First-principles data

formula & space group & system & method & remark & result & experiment \\
\hline
CoRh5 & P4/mmm & - & WC & - & D(E) averaged from about 0.4 eV below to about 0.4 eV above EF 1.396 states/eV per atom; largest on-site spin moment 1.555 μ_B & - \\
2H-NbSe2 & - & under uniaxial strain of +1% in the [11-20] direction & HISS & - & calculated E_gap 0.0 eV & unstrained NbSe2 (P63/mmc): band gap = 0 eV (a metal, no gap) \\
In2Ga4AlSb7 & R3m & +4.5% biaxial strain in the (11-20) plane, other dimensions held & PET-MAD-S 1.6 (machine-learned potential) & - & elastic strain energy 39.49 meV atom⁻¹; average of the two in-plane principal stresses (tension taken as positive) 4.212 GPa & - \\
CrCd3 & Pm-3m & - & r²SCAN & not the ground state & Debye temperature ΘD from the average sound velocity 211.1 K & - \\
Zn4N & Pm-3m & - & PBEsol & without LO-TO splitting & highest-frequency Γ mode without LO–TO splitting 428 cm^-1 & - \\
Bi2OS2 & P4/nmm & -2.25% biaxial strain in the (001) plane, other dimensions held & PET-MAD-S 1.6+D3(BJ) (machine-learned potential) & - & elastic strain energy 15.20 meV atom⁻¹; average of the two in-plane principal stresses (tension taken as positive) -5.284 GPa & - \\
AlBaAsPO8 & P3m1 & [1-100]–[0001] shear strain: +1.8% & r²SCAN & - & calculated E_gap 0.0 eV & - \\
YCa2SrTe4 & P2/m & - & HSE06 & - & calculated E_gap 0.0 eV & - \\
Sc4Pb3O9 & R3 & - & PBEsol & - & cell volume per atom 14 A^3/atom & - \\
SnMgNa2S4 & I-42m & - & PBEsol & - & density 3.107 g/cc; avg. NN distance rNN 2.587 angstrom; a-axis lattice constant 7.253 angstrom; c 6.445 angstrom; average distance from the Sn site to its 4 nearest neighbors 2.409 angstrom & - \\
AgPt4Ba & F-43m & - & HSE06 & - & cell volume per atom 19 A^3/atom & - \\
YSc2S & R-3m & - & SCAN & - & cell volume per atom 24 A^3/atom & - \\
MnMg2N3 & P-1 & under uniaxial strain of -2% in the [001] direction & HSE06 & - & net magnetic moment μ 0.0 μ_B/atom & - \\
AuHg2GaTe4 & I-4 & - & PBEsol & - & formation energy -0.2 eV atom⁻¹ & - \\
Ag5PtNi3 & Imm2 & ferromagnetic & r²SCAN & - & D(E) averaged from about 0.4 eV below to about 0.4 eV above EF 0.602 states/eV per atom; spin polarization ratio near the Fermi energy -49.01 %; largest on-site spin moment 0.690 μ_B & - \\
Sc4SeSTe4 & Pm & - & HSE06+D3 & - & average first-shell bond length around the Sc site 2.840 angstrom & - \\
CoRu3W4 & I4/mmm & in the unit cell of Ta4Ru3Co & PBEsol & - & calculated E_gap 0.0 eV & - \\
C6H12AgN2O8 & P-1 & - & vdW-DF-cx & - & D(E) averaged from about 0.4 eV below to about 0.4 eV above EF 0.097 states/eV per atom & - \\
UNa2O3 & C2/m & - & PBEsol & - & largest on-site spin moment 1.561 μ_B & - \\
RuUB4 & Cmmm & under uniaxial strain of +1% in the [001] direction & PBEsol & - & D(E) averaged from about 0.4 eV below to about 0.4 eV above EF 0.934 states/eV per atom; elastic strain energy 1.180 meV atom⁻¹; axial stress under uniaxial loading (tensile positive) 3.612 GPa & - \\
Co3NbTe4 & P-43m & - & SG4 & - & compression modulus 60 GPa & - \\
GaNiMgO4 & Imma & +1% isotropic strain within the (100) plane & r²SCAN & - & first-shell Mg bond distance (max.) 2.048 angstrom; out-of-plane strain normal to (100) -0.757 % & - \\
Sn6AuAg2Ni3Pd3 & R3 & +2% isotropic strain within the (10-10) plane & r2SCAN+SOC & - & D(E) averaged from about 0.4 eV below to about 0.4 eV above EF 0.340 states/eV per atom & - \\
MoW2O6 & P-31m & - & r²SCAN & - & formation energy -2.0 eV atom⁻¹ & - \\
NiMoV2 & P4/mmm & under an applied pressure of 3 GPa & HSE12s & - & D(E) averaged from about 0.2 eV below to about 0.2 eV above EF 0.845 states/eV per atom & - \\
CrRh3 & Pm-3m & +2% biaxial strain in the (001) plane & mBEEF & doubtful & cell volume per atom 14 A^3/atom & - \\
AlMg3B8 & P6/mmm & - & r²SCAN & - & D(E) averaged from about 0.4 eV below to about 0.4 eV above EF 0.173 states/eV per atom & - \\
NbMo5 & Cmmm & - & vdW-DF3-opt1 & - & cell volume per atom 16 A^3/atom & - \\
NiMn4Ta5 & P4/mmm & (001)-plane biaxial strain: +3%, cell clamped out of plane & HSE06 & - & calculated E_gap 0.0 eV & - \\
Sn2Al4FeSc2 & I4/mmm & - & PBEsol & - & c33 181.9 GPa; c44 21.48 GPa; νH 0.301; polycrystalline longitudinal sound velocity 5.455 km s⁻¹; polycrystalline shear wave velocity 2.911 km s⁻¹; Debye temperature ΘD from the average sound velocity 365.9 K & - \\
AuMgAs & P63/mmc & - & PET-OMat-S (machine-learned potential) & without LO-TO splitting & highest-frequency Γ mode without LO–TO splitting 193 cm^-1 & - \\
W2Nb4Si3Ge & Immm & - & HISS & doubtful: it includes the strain energy of another functional's geometry & ΔE vs. Amm2 order -0.454 meV atom⁻¹ & - \\